Simulation summary

Al₅Rh₂Ti (#8) by AM05 -> density of electronic states g(E) within roughly 0.2 eV on either side of the Fermi level 0.529 states/eV per atom
Y₃SiC (#221) by WC -> density of electronic states g(E) within roughly 0.2 eV on either side of the Fermi level 0.429 states/eV per atom
V6Cu3Ag (Amm2), -2% biaxial strain in the (100) plane by DFT-r2SCAN -> density of electronic states g(E) within roughly 0.2 eV on either side of the Fermi level 0.732 states/eV per atom, total energy per atom referenced to zero strain 11.54 meV/atom, half-trace of the in-plane stress tensor (compression negative) -7.330 GPa
Rh₂MgCa₂ (#71) by DFT (LDA) -> density of electronic states g(E) within roughly 0.2 eV on either side of the Fermi level 0.517 states/eV per atom
AgAuLa₂Si₂ (#187) by DFT-HSE06 -> density of electronic states g(E) within roughly 0.2 eV on either side of the Fermi level 0.328 states/eV per atom
Ta₂FeTeS₅ (#8) by optB88-vdW -> density of electronic states g(E) within roughly 0.2 eV on either side of the Fermi level 0.398 states/eV per atom, spin polarisation near the Fermi level -56.72 %, largest single-site spin moment (m_max) 2.128 Bohr magnetons
VRu2TiN4 (P3m1) by TM (remark: doubtful: the average over energy may be far from the value at the Fermi level itself, and can even change the other way) -> density of electronic states g(E) within roughly 0.2 eV on either side of the Fermi level 0.416 states/eV per atom
SrPtGe3 (I4mm), -1.5% biaxial strain in the (001) plane by rSCAN -> density of electronic states g(E) within roughly 0.2 eV on either side of the Fermi level 0.309 states/eV per atom